Simulation summary

Crystal  Space group  Case  lab value  Functional  Remark  Result
InH2F  P4/mmm  -  -  DFT-PBE  -  average DOS within approximately ±0.2 eV of the Fermi level 0.072 states/eV per atom
fluorite-type Al2Pt  -  -  -  WC  -  average DOS within approximately ±0.2 eV of the Fermi level 0.391 states/eV per atom; mean Fermi velocity ⟨vF⟩ 9.928 10⁵ m/s; Voigt–Reuss–Hill shear modulus 39.18 GPa; Hill-averaged Young's modulus 107.0 GPa; elastic tensor component C11 178.2 GPa; elastic tensor component C12 108.9 GPa
Zn2CaNSb  Pmmm  -  -  DFT-PBEsol  -  average DOS within approximately ±0.2 eV of the Fermi level 0.281 states/eV per atom
GaIn2SeS3  P3m1  -  -  PBE+D3(BJ)  -  average DOS within approximately ±0.2 eV of the Fermi level 0.427 states/eV per atom
marcasite-type NiAs2  -  uniaxially strained by +3.6% along [010]  -  DFT (LDA)  -  average DOS within approximately ±0.2 eV of the Fermi level 0.424 states/eV per atom
B2 HfCo  Pm-3m  at 12 GPa  -  DFT (LDA)  not the ground state; doubtful  average DOS within approximately ±0.2 eV of the Fermi level 1.012 states/eV per atom; largest local magnetic moment (spin contribution) 0.000 μB
MgCu2 intermetallic  Fd-3m  pressure: 20 GPa  MgCu2 (Fd-3m) at ambient pressure: melting point = 819 °C (thermal analysis)  DFT-PBEsol  -  average DOS within approximately ±0.2 eV of the Fermi level 0.404 states/eV per atom; melting temperature Tm 1527 K
TiNbMo4 intermetallic  P2/m  pressure: 6 GPa  -  DFT-PBE  -  average DOS within approximately ±0.2 eV of the Fermi level 0.740 states/eV per atom
ordered Sn0.625Ge0.375  P-43m  (001) biaxial strain, ε = +2.4%  -  DFT-PBEsol  -  average DOS within approximately ±0.2 eV of the Fermi level 0.082 states/eV per atom; E_strain 7.638 meV/atom; mean biaxial stress (tension positive) 1.684 GPa
Ni2Co2As3P  Pmm2  pressure: 20 GPa  -  WC  -  average DOS within approximately ±0.2 eV of the Fermi level 0.538 states/eV per atom
Pd3Ru2PtSi3  Amm2  +2% biaxial strain in the (001) plane  -  DFT (LDA)  -  average DOS within approximately ±0.2 eV of the Fermi level 0.546 states/eV per atom
RhCo2Pt3  P4/mmm  +1% uniaxial strain along [100]  -  optB86b-vdW  -  average DOS within approximately ±0.2 eV of the Fermi level 1.409 states/eV per atom; spin polarization ratio near the Fermi energy -17.56 %; largest local magnetic moment (spin contribution) 1.894 μB
bcc Sn  -  -  -  DFT (r2SCAN)  -  average DOS within approximately ±0.2 eV of the Fermi level 0.559 states/eV per atom; mean Fermi velocity ⟨vF⟩ 15.39 10⁵ m/s; E − Eβ-Sn 118.1 meV/atom
nickel silicide (NiSi)  Pmmn  uniaxially strained by -1.5% along [001]  -  DFT-PBEsol  -  average DOS within approximately ±0.2 eV of the Fermi level 0.272 states/eV per atom; mean Fermi velocity ⟨vF⟩ 5.871 10⁵ m/s; E_strain 3.089 meV/atom; σ (uniaxial, tension positive) -5.971 GPa
VCoAg intermetallic  Imm2  under biaxial strain of +3% in the (001) plane, other dimensions fixed  -  DFT-PBEsol  doubtful  average DOS within approximately ±0.2 eV of the Fermi level 0.965 states/eV per atom; mean Fermi velocity ⟨vF⟩ 1.841 10⁵ m/s
hafnium molybdenum nitride (HfMo3N4)  P2/m  +4.5% shear, axes [001] and [010]  -  DFT-PBE  -  average DOS within approximately ±0.2 eV of the Fermi level 0.442 states/eV per atom; E_strain 15.48 meV/atom; τ_shear 10.43 GPa